## TiIr$_2$ (100) surface (space group Cmmm), 5.8 Å film
PET-MAD-S 1.6 (machine-learned potential) results
specific surface energy: 3.16 J/m²

## Mg$_3$Au$_2$Ag$_2$ (0001) surface (space group R-3m), 6.7 Å film
HSE results
remark: doubtful: it includes the strain energy of another functional's geometry
specific surface energy: 0.88 J/m²

## Mg$_4$RhAu$_2$Ag (11-20) surface (space group R-3m), 11.3 Å film
r²SCAN results
specific surface energy: 1.07 J/m²

## NiIn2 (space group Fddd), (100) surface, 7.9 Å film
HSE results
remark: doubtful: it includes the strain energy of another functional's geometry
specific surface energy: 0.81 J/m²

## NbNiAs (space group Pnma), (001) surface, 7.2 Å film
SevenNet-l3i5 (machine-learned potential) results
specific surface energy: 1.47 J/m²

## BaAu$_2$InSn (100) surface (space group I-4m2), 4.6 Å film
GGA-PBEsol results
specific surface energy: 0.72 J/m²

## IrNiCu2 (space group P4mm), (110) surface, 7.4 Å film
r²SCAN+rVV10 results
specific surface energy: 2.63 J/m²

## Ba$_2$NiO$_4$ (001) surface (space group I4/mmm), 19.3 Å film
WC results
remark: doubtful: it includes the strain energy of another functional's geometry
specific surface energy: 0.35 J/m²

## Ba$_2$CuZn (10-10) surface (space group P6$_3$/mmc), 3.9 Å film
GGA-PBEsol results
specific surface energy: 0.67 J/m²

## YScSe2 (space group R3m), (11-20) surface, 7.6 Å film
r²SCAN results
specific surface energy: 1.02 J/m²

## Ta2CN (space group Cmc21), (110) surface, 4.1 Å film
HISS results
remark: doubtful: it includes the strain energy of another functional's geometry
specific surface energy: 2.97 J/m²

## RhIr$_2$Te$_6$ (100) surface (space group C2/m), 10.0 Å film
HISS results
remark: doubtful: it includes the strain energy of another functional's geometry
specific surface energy: 0.72 J/m²

## Ni$_2$Cu$_7$ (10-10) surface (space group P-31m), 7.5 Å film
PET-OMat-S (machine-learned potential) results
specific surface energy: 1.93 J/m²

## La$_3$ZnAl$_3$Si$_2$ (10-10) surface (space group P-62m), 6.2 Å film
LDA results
remark: doubtful: it includes the strain energy of another functional's geometry
specific surface energy: 1.20 J/m²

## RhPt$_4$ (110) surface (space group I4/m), 8.7 Å film
GGA-PBEsol results
specific surface energy: 2.42 J/m²

## Cd$_2$ZnSe$_3$ (010) surface (space group Imm2), 12.6 Å film
LDA results
remark: doubtful: it includes the strain energy of another functional's geometry
specific surface energy: 0.43 J/m²

## RbKS (001) surface (space group Pnma), 9.4 Å film
PET-MAD-S 1.6 (machine-learned potential) results
specific surface energy: 0.29 J/m²

## CdZn$_2$S$_3$ (11-20) surface (space group R3m), 7.8 Å film
BLYP results
remark: doubtful: it includes the strain energy of another functional's geometry
specific surface energy: 0.32 J/m²

## LiLuSTe (11-20) surface (space group P3m1), 8.2 Å film
r²SCAN+D3(BJ)+SOC results
specific surface energy: 0.72 J/m²

## Mg$_6$RhAg (100) surface (space group I4/mmm), 11.4 Å film
PET-OMat-S (machine-learned potential) results
specific surface energy: 0.84 J/m²

## HfSn$_2$SiO$_8$ (010) surface (space group Immm), 9.8 Å film
r²SCAN results
specific surface energy: 1.15 J/m²

## Hf$_5$CN$_4$ (110) surface (space group C2/m), 12.1 Å film
GGA-PBEsol results
specific surface energy: 2.98 J/m²

## Fe$_5$PtPdNi$_3$ (010) surface (space group Amm2), 5.4 Å film
r²SCAN results
remark: doubtful: it includes the strain energy of another functional's geometry
specific surface energy: 2.32 J/m²

## NbWMo$_2$C$_2$ (001) surface (space group P2$_1$), 12.1 Å film
SevenNet-l3i5 (machine-learned potential) results
specific surface energy: 3.01 J/m²

## CoPSe (space group Pbca), (001) surface, 11.1 Å film
PET-OMat-S (machine-learned potential) results
specific surface energy: 0.56 J/m²

## InSn3 (space group P63/mmc), (0001) surface, 8.2 Å film
GGA-PBEsol results
specific surface energy: 0.48 J/m²

## Ta$_2$VMo$_3$ (101) surface (space group P4/mmm), 9.0 Å film
GGA-PBEsol results
specific surface energy: 3.35 J/m²

## Pt$_6$Zn$_8$Al (10-11) surface (space group R-3), 11.7 Å film
optPBE-vdW results
remark: doubtful: it includes the strain energy of another functional's geometry
specific surface energy: 1.22 J/m²

## In2Al (space group Fddd), (010) surface, 9.7 Å film
HSE results
remark: doubtful: it includes the strain energy of another functional's geometry
specific surface energy: 0.51 J/m²

## CaRhBi2 (space group P4/nmm), (100) surface, 9.0 Å film
r²SCAN results
specific surface energy: 0.51 J/m²

## Zr4NO (space group I41md), (110) surface, 10.7 Å film
r²SCAN results
remark: doubtful: it includes the strain energy of another functional's geometry
specific surface energy: 2.42 J/m²

## Hf2CoNi6 (space group C2/m), (001) surface, 17.8 Å film
r²SCAN+rVV10 results
remark: doubtful: it includes the strain energy of another functional's geometry
specific surface energy: 2.71 J/m²